First-principles data

a Si vacancy with added H near the interface of SiO2 on the polar faces of 4H-SiC, 3.2 Å into the 4H-SiC from interface 1, the Si face, (0001), of 4H-SiC against SiO2
functional: HISS
remark: one site in one model; a metastable level in HSE06; the passivant doesn't stay bonded at the defect; the defect moves or rebonds away from this site; the same calculation in HSE06 missed its lab check
transition level above valence band of 4H-SiC (+3/+2): 0.71 eV